KLi₂F₃ (space group I4/mmm) / MS1 / hole mass (harmonic mean over directions): 2.153 m_e
RbHI₂ (space group I4/mcm) / HSE06 (remark: doubtful) / hole mass (harmonic mean over directions): 0.937 m_e
LaYO₄ (space group P1) / vdW-DF-cx / hole mass (harmonic mean over directions): 1.537 m_e
W₂O₂I₅Br₃ (space group P1) / MVS (remark: doubtful) / hole mass (harmonic mean over directions): 0.839 m_e
BeCdSSe (space group P3m1) / r2SCAN / hole mass (harmonic mean over directions): 0.442 m_e
BaSrCa2O8 (space group C2/m) / PBEsol (remark: doubtful) / hole mass (harmonic mean over directions): 2.083 m_e
BaSe2Te (space group Cc) / PBEsol (remark: doubtful) / hole mass (harmonic mean over directions): 0.538 m_e
Ga₃BP₄ (space group R3m) / BEEF-vdW / hole mass (harmonic mean over directions): 0.229 m_e / shear modulus (Hill average): 57.90 GPa / Young's modulus (Hill average): 142.1 GPa / elastic constant C11: 159.9 GPa / elastic constant C12: 50.21 GPa
Li₃VS₂Se₂ (space group Cmm2) / r2SCAN (remark: doubtful) / hole mass (harmonic mean over directions): 1.670 m_e
ordered MgTe₀.₂Se₀.₈ (space group Immm) / PBEsol / hole mass (harmonic mean over directions): 0.423 m_e / shear modulus (Hill average): 40.93 GPa / Young's modulus (Hill average): 100.3 GPa / Poisson's ratio (Hill average): 0.225 / longitudinal speed of sound in a polycrystal: 5.123 km/s
BaCuF₄ (space group P4/mbm) / MVS (remark: doubtful) / hole mass (harmonic mean over directions): 5.936 m_e
MgCd₃Te₃Se (space group R3m) / PBEsol / hole mass (harmonic mean over directions): 0.219 m_e / shear modulus (Hill average): 13.72 GPa / Young's modulus (Hill average): 37.11 GPa / elastic constant C11: 62.97 GPa / elastic constant C12: 31.76 GPa